With r2SCAN, we obtain for a nanosheet of ZrPtS2Se2 (+0.8% biaxial strain in its plane) (remark: doubtful) a VBM depth below vacuum of 6.23 eV.
Calculations on YNi5 (space group P6/mmm) with PBEsol yield a theoretical density of 8.117 g/cm³, an avg. NN distance rNN of 2.459 Å, a lattice parameter a of 4.812 Å, a cell length c of 3.902 Å and a ⟨dNN⟩ (Y site, 18-fold coordination) of 2.991 Å. Experiment gives it a density of 7.76 g/cm³ (CaCu5 type, X-ray density from lattice constants) and a = 4.893, c = 3.975 Å (hexagonal).
Calculations on TaW5 (space group #65) with SCAN yield a N(E) within ~0.2 eV of EF of 0.369 states/eV per atom.
Calculations on ZrTiNb2N4 (space group #12) with PBE yield a N(E) within ~0.2 eV of EF of 0.345 states/eV per atom.
With Stillinger-Weber (force field), we obtain for Hg2ZnS2Se (space group P3m1) (remark: without LO-TO splitting) a highest Γ-point phonon frequency of 420 cm^-1.
Calculations on Al4HfZrC5 (space group #160) (+2% biaxial strain in the (0001) plane) with PBEsol yield a mean atomic volume of 12.2 Å3/atom.
Calculations on Ti3Nb2VN6 (space group #38) with PBE yield a mean atomic volume of 9.8 Å3/atom.
With PBEsol, we obtain for LuScTi2O7 (space group #15) (remark: doubtful) an electron band mass of 3.69 m0.
Calculations on TiMoSSe3 (space group #156) with PBE+D3(BJ) yield a mean atomic volume of 19.7 Å3/atom.
Calculations on VO2(B) (+6.75% shear strain between [010] and [100]) with LDA yield a net spin moment of 0.33 μB/atom.
Calculations on Co3Cu3Sn2 (space group #38) (-4.5% biaxial strain in the (001) plane) with PBEsol yield a N(E) within ~0.2 eV of EF of 0.977 states/eV per atom, a spin polarization P close to the Fermi level of -49.43 %, a maximum local spin moment of 0.862 Bohr magnetons, an elastic strain energy of 48.30 meV/atom and an average in-plane stress (tensile positive) of -12.53 GPa.
Calculations on CaGa2 (space group #191) with PBEsol yield a Fermi-level density of states of 0.424 states/eV per atom and an average Fermi velocity of 7.327 10⁵ m/s.
Calculations on beta-ZrNI (-1.5% biaxial strain in the (0001) plane) with r2SCAN+rVV10 yield a mean atomic volume of 20.6 Å3/atom.
With LDA, we obtain for CoNi3Si8 (space group #123) (+3.38% shear strain between [110] and [001]) a N(E) within ~0.4 eV of EF of 0.197 states/eV per atom, an elastic strain energy of 5.082 meV/atom and a shearing stress of 3.867 GPa.
Calculations on InGa2P3 (space group #119) with PBEsol yield an elastic constant C33 of 120.6 GPa, an elastic constant C44 of 55.57 GPa, a Poisson's ratio (Voigt–Reuss–Hill average) of 0.263, a Vickers hardness HV from an empirical formula of 6.623 GPa, a longitudinal acoustic velocity (polycrystalline average) of 5.553 km s⁻¹ and a transverse acoustic velocity vT in polycrystalline form of 3.151 km s⁻¹.
With r2SCAN, we obtain for ZrVC2 (space group C2/m) a d_min(C–first shell) of 2.148 Å and a maximum first-shell bond length around carbon of 2.341 Å.